Formula & Symmetry & Functional & Result \\
\hline
Ir3Zn2Ge & P-62m & DFT (r2SCAN) & heat of formation -0.18 eV atom⁻¹ \\
tetragonal InSbTe$_{2}$ & I4$_{1}$/amd & DFT (r2SCAN) & net magnetization 0.00 Bohr magnetons per atom \\